Simulation summary

r2SCAN+rVV10 on rescaled rev-vdW-DF2 geometries gives subsurface interstitial F under the N-terminated ε-TaN(10-11) surface (1.2 F atoms/nm², most stable site up to 2.15 Å deep) (remark: the same calculation in rev-vdW-DF2 missed its lab check on pure metals; metastable, as a structure with a displaced host atom lies lower) an energy of absorption per F atom from HF gas, releasing ½ H2 gas (negative for exothermic uptake) of 1.45 eV and an energy referenced to fluorine adsorbed on the surface of 4.04 eV.
r2SCAN molecular dynamics predicts that a primary knock-on silicon atom in silicon(IV) oxide (α-quartz type, PKA coordinated by 4 O, 180-atom supercell, 0 K, recoil direction [-0.41 0.18 0.24 -1], 51° from the direction to a bonded neighbor, impact parameter 1.2 Å with the O atom 1.1 Å ahead) (remark: this method missed its lab check in oxides; may depend on what counts as a vacant site) has a threshold displacement energy for Frenkel pair formation (not necessarily involving the struck atom) of 37.4 eV.
r2SCAN+rVV10//rev-vdW-DF2 predicts that H2* → 2 H* on Cp-precovered Mo(321) (2.4 Cp/nm²) (surface cell area 1.67 nm²) (remark: the same calculation in rev-vdW-DF2 missed its lab check on clean surfaces' barriers; the layer has a lower arrangement that the search missed; the clean surface's cell may differ in width) has a ΔE_TS relative to the clean surface (gas-phase reference for both) of 0.11 eV.
r2SCAN+rVV10 on rev-vdW-DF2 geometries gives an ordered monolayer of the carboxylic acid C7H6O2 (R-COOH → RCOO* + ½ H2, R = phenyl) on bare RuAl(110) (3.99 molecules per nm², 2 per cell) (remark: not checked against measurements; r2SCAN+rVV10's magnetism here may be an artefact) an average reaction energy per adsorbate (uncoated surface and gas as reference, negative = favourable) of -1.76 eV and a work function of the bare surface of 4.81 eV.
DFT-HSE06 gives a missing O atom near the SiO2-on-4H-SiC interface on the polar faces (model 3) (0.6 Å into the amorphous SiO2 from interface 2, the C face, (000-1), of 4H-SiC against SiO2, at a site bonded to 1 C + 1 Si) (remark: one site in one model; one charge is only metastable; not converged with the cell's size; this method missed its lab check) a trap energy E_T − E_V for the +2/+1 transition, with E_V of 4H-SiC of -0.30 eV, a depth of the +2/+1 charge transition level below the conduction band edge of 4H-SiC of 3.44 eV, a +2/+1 CTL referenced to the VBM of amorphous SiO2 of 2.32 eV, a trap depth below the conduction band of amorphous SiO2, +2/+1 transition of 5.16 eV, a trap energy E_T − E_V for the +2/0 transition, with E_V of 4H-SiC of -0.99 eV and a depth of the +2/0 charge transition level below the conduction band edge of 4H-SiC of 4.12 eV.
r2SCAN+rVV10 predicts that an O atom (bonded to C and Sn) of intact adsorbed Sn(OMe)4 on bare Cu(111) (coverage 1.14 per nm²) (remark: partly dissociated, with a bond stretched by over 18%) has an interatomic distance between bonded O and C atoms of 1.42 Å, an interatomic distance between bonded O and Sn atoms of 1.98 Å and a height z (z = 0 at the top heavy atom of the adsorbate-free surface) of 4.2 Å.
HSE06 on r2SCAN geometries predicts that an O atom (bonded to 2 Ga and 1 Zn; 3.38 Å from the defect) at interstitial H (charge -1; as a hydroxyl; nearest metals Zn at 2.3 Å, Ga at 2.4 Å, Ga at 2.5 Å, Ga at 2.7 Å and Ga at 2.8 Å) in a-Ga-Zn-O (cation ratio Ga:Zn = 2:1) (remark: such values missed their lab check; a learned potential made the glass; metals trap two of the electrons; includes a lasting rearrangement of the glass) has an electric quadrupole coupling constant C_Q of the O-17 nucleus of 5.29 MHz.
DFT-HSE06 predicts that an O vacancy near the Al2O3/cation-terminated In0.5Ga0.5As(001) interface (1.0 Å into the amorphous Al2O3 from interface 1, the upper cation-terminated (001) face of In0.5Ga0.5As against Al2O3, total charge +2, reaction: H in the O vacancy + H on a nearby anion → the vacancy + H2) (remark: one path at one site in one model; not checked against measurements) has a barrier for the forward reaction of 0.73 eV, an activation energy of the reverse reaction of 0.32 eV and a reaction energy, ΔE of 0.41 eV.
ωB97M-V/C-PCM//B3LYP-D4 gives the aqueous cleavage of the Zr-O bond of Zr(OSiH3)2(OH)-OSiH3 (a cluster model of a silicate of Zr) by F⁻ (3 further explicit waters, etchant at 1 mol/L, a path on which the metal first binds the new group) (remark: this method missed its lab check; the metal has fewer neighbors than in many solids, so may react far more easily than its film; the metal may hold too few waters; ωB97M-V's barriers on metals are below measured ones; forms with a further bridge, which can be much lower, were left out) an activation free energy at 25 °C (largest rise from the reactants or any earlier minimum) of 66.2 kJ mol⁻¹ and a decadic logarithm of the Eyring–Polanyi rate per bond in s⁻¹ at 25 °C with etchant at 1 mol dm⁻³ of 1.2.
PBEsol on r2SCAN geometries gives interstitial O (1.9 Å into the orthorhombic Hf0.5Zr0.5O2 from the electrode's outer plane that the polarization points towards; nearest its centre are O at 0.0 Å, Zr at 2.0 Å and Zr at 2.1 Å) in a stack of W(001)/o-Hf0.5Zr0.5O2/W(001) capacitor with an excess of 6.0 O/nm² (remark: atoms' shifts narrowly missed their lab check; one small model of the interface; the stack has a lower, rebuilt form; includes a wider rearrangement of the stack) an initial-state O 1s core-level shift (CLS) in binding energy due to the defect for a single atom at 2.7 Å from its centre (higher in value of 2 inequivalent sites there) of -0.06 eV, an initial-state O 1s binding energy shift due to the defect, for a single atom 2.9 Å from the defect centre of -0.09 eV, an initial-state O 1s binding energy shift due to the defect, for a single atom 3.1 Å from the defect centre of -0.40 eV, an initial-state W 4f binding energy shift due to the defect, for a single atom 3.2 Å from the defect centre of 0.03 eV, an initial-state O 1s binding energy shift due to the defect, for a single atom 3.2 Å from the defect centre of -0.43 eV and an initial-state O 1s binding energy shift due to the defect, for a single atom 3.5 Å from the defect centre of -0.23 eV.
r2SCAN+rVV10 with HSE06 band edges gives a Ru interstitial in BiSbTe3 (space group P2/m) (ordered structure, atoms exchanged with the bulk elements) (remark: an unsure finite-size correction; a lower state may be missing; not checked against measurements) a formation energy ΔE_f with the Fermi level at the center of the bandgap of 1.56 eV and a ground-state defect charge for E_F − E_V = E_g/2 of 2 e.
LAK on r2SCAN geometries gives an O atom (bonded to 4 In; 2.76 Å from the defect) at an O vacancy (charge 0; the missing O was bonded to 4 In; nearest metals In at 1.7 Å, In at 1.9 Å, In at 2.3 Å, In at 2.4 Å and Ga at 3.5 Å) in amorphous In-Ga oxide (In:Ga = 2:1) (remark: such values missed their lab check; a learned potential made the glass; it may ionize in a larger cell; the sign means little, as η is near 1) an electric quadrupole coupling constant C_Q of the O-17 nucleus of -3.17 MHz.
DFT-r2SCAN predicts that zirconium disilicide (space group Cmcm) (C49 (axes c < a < b), (100)-plane shear along [001], relaxed shear with all other stresses zero) has a true stress in shear at 1.4% strain of 1.74 GPa, a true stress in shear at 3.5% strain of 4.31 GPa, a true stress in shear at 7% strain of 8.33 GPa and a true stress in shear at 10.5% strain of 11.9 GPa.
r2SCAN ΔSCF on r2SCAN+rVV10 geometries predicts that a surface In atom (bonded to 3 P, and to C of the adsorbate; level with the adsorbate-free surface's top heavy atom) beside the adsorbed product of the step AlMe3 → AlMe2* + Me* on bare InP(110) (coverage 0.68 per nm²) (remark: its lab check passed, but had no case like this; its calibration, in a metal, may not carry over; the product may have lower forms) has an In 3d5/2 binding energy (referenced to the vacuum level of the adsorbate-free surface, calibrated to one measured line) of 448.90 eV.
RPBE on r2SCAN geometries gives Mg in solid solution in titanium diboride (space group P6/mmm) (Δμ_i ≤ 0 and vacancy E_f ≥ 0 as the only bounds on the rich limits, no limits from other compounds) (remark: the same calculation in r2SCAN missed its lab check; may not be converged with the cell's size; this route is in doubt) an equilibrium activation energy for diffusion by the Ti vacancy mechanism, relative to its most stable site (Ti-rich limit) of 10.52 eV and a Q (V_Ti mechanism, equilibrium, B-rich, from the most stable site) of 7.42 eV.
PBEsol ΔSCF on HSE06 geometries gives an N atom (bonded to 4 Si at 1.78 to 1.95 Å; 3.5 Å from the defect's centre; 3.5 Å into the amorphous Si3N4 from the interface at the metal face (0001) of Al0.25Ga0.75N) at an N vacancy (charge +3; 5.3 Å into the amorphous Si3N4 from the interface at the N face (000-1) of Al0.25Ga0.75N) in a stack of polar-oriented Al0.25Ga0.75N with Si3N4 overlayers (remark: atoms' shifts narrowly missed their lab check; one small model of the interface; includes a wider rearrangement of the stack; atoms move off their sites; includes this model's interface dipole) a shift in the nitrogen 1s core-electron binding energy from its mean inside the pristine Al0.25Ga0.75N of 2.31 eV, a N 1s ΔBE (initial-state part, ref. mean BE inside Al0.25Ga0.75N without the defect) of 1.91 eV and a N 1s final-state shift vs. the average peak position in the interior of the pristine Al0.25Ga0.75N of 0.40 eV.
DFT-PBEsol gives the band of the antisymmetric Si-C stretch of CH3 bonded to Si (mixed with the rock of CH3 bonded to Si; one mode per cell) at the reacting site after the step SiMe3(NMe2) → SiMe3* + NMe2* on clean Ag(111) (cell area 1.2 nm²) (remark: such values missed their lab check in r2SCAN+rVV10; the product may have lower forms) a harmonic vibrational frequency of 651 cm-1.
optB88-vdW//rev-vdW-DF2 gives the reaction Ru(Me-amd)2(CO)2* → Ru(Me-amd)2(CO)* + CO* on Ru(0001) precovered with 15.7 Zn per nm² (1.59 nm² cell, Me-amd: N,N'-dimethylacetamidinate) (remark: the same calculation in rev-vdW-DF2 missed its lab check on clean surfaces' barriers) a reaction barrier measured from the adsorbed reactant of 1.19 eV and an apparent activation energy relative to the gas-phase reactant of 0.40 eV.
DFT-HSE06 gives a F–F defect pair (F(O)–F(i)) in m-zirconium(IV) oxide (charge -1, spin 1/2, on the O site with 3 Zr at a mean 2.09 Å, about C1 symmetry, nucleus: Zr with 7 O at 2.05 to 2.21 Å, 4.08 Å from the atom with the most spin) (remark: hardly checked against measurements for such a metal; much of the isotropic part may be the PAW potential's error; the isotropic part is numerically unsure by about 3 MHz; the orbital term is left out, and may be large; the isotropic part lacks core polarization) a ⁹¹Zr hyperfine interaction tensor eigenvalue closest to zero of -5.05 MHz, an intermediate-magnitude principal value of the ⁹¹Zr hyperfine tensor of -6.15 MHz and an A(⁹¹Zr) principal value (largest in magnitude) of -7.24 MHz.
LAK on r2SCAN geometries gives cubic BN (F-43m) doped with Ge on 3.12% of the N sites (2.7×10²¹ cm⁻³) (periodic impurity array (q = 0), undoped r2SCAN latt. params., site sym. 3m, w/o SOC) (remark: not checked against measurements; another form is close in energy, and other methods may prefer it) a calculated mean energy of the 2nd-lowest spin-minority impurity band within the band gap above the VB edge of 3.24 eV, a calculated bottom of the second-lowest minority-spin impurity band in the gap above the valence band edge of 2.97 eV, a calculated E_top of the second-lowest minority-spin gap impurity band, referenced to E_V of 3.51 eV, an occupation of the second-lowest minority-spin in-gap impurity band of 0.0 %, a Ge site projection of the second-lowest impurity band in the minority-spin gap of 35 % and a 2nd-lowest minority-spin in-gap IB weight on Ge's neighbors of 30 %.
LAK on r2SCAN geometries predicts that an O atom (bonded to 2 In and 2 Zn; 3.73 Å from the defect) at an O vacancy holding one H (charge -1; as H on metal; the missing O was bonded to 4 In; nearest metals In at 2.0 Å, In at 2.2 Å, In at 2.3 Å, In at 2.4 Å and Zn at 3.3 Å) in a-In-Zn-O (cation ratio In:Zn = 5:1) (remark: such values missed their lab check; a learned potential made the glass; it may ionize in a larger cell; metals trap two of the electrons, and in HSE06 such forms are almost never as stable as charge +1) has an electric quadrupole coupling constant C_Q of the O-17 nucleus of -1.54 MHz.
RPBE//r2SCAN+rVV10 predicts that the reaction AsH3(g) → AsH2* + H* (dissociative adsorption; AsH2 goes to the In atom and H to the As atom) at two bonded surface atoms (bare In and bare As) on clean (110) surface of InAs (1.57 nm² surface cell) (remark: not checked against measurements) has an E_ads of the unreacted molecule (negative = bound) of -0.03 eV and an energy change on going from the separated reactants to the product of -0.14 eV.
RPBE//r2SCAN+rVV10 predicts that the etch step Cl2(g) → Cl (on a further Si) + Cl (on its neighbour Si), with the surface's Si-Si and Si-Si parted, and Si-H formed (the first reaction of Cl2 near the Si-Si back bond of (*Si)3SiH) on mono-H-terminated Si(111), one H per top-layer Si (1.15 nm² surface cell) (remark: r2SCAN+rVV10 missed its lab check on barriers; another bond may react more easily) has an E(TS) − E(adsorbed state) of 0.62 eV, a transition state energy with respect to the separated reactants of 0.76 eV, an E_a,rev of 1.16 eV and a highest overall barrier between any state and a later state on the energy profile of 0.76 eV.
r2SCAN+rVV10 gives a Ti atom (bonded to 4 Cl, and to 2 O of the surface) of intact adsorbed TiCl4 on bare amorphous Al2O3 (coverage 0.90 per nm²) (remark: one small patch, and a learned potential made the glass; at best metastable, as a reacted form is lower) a shortest Ti–Cl bond length of 2.23 Å, a longest Ti–Cl bond of 2.52 Å, a shortest Ti–O bond length to the surface of 1.98 Å, a d_max(Ti–O_surf) of 2.04 Å and a height z (z = 0 at the top heavy atom of the adsorbate-free surface) of 1.4 Å.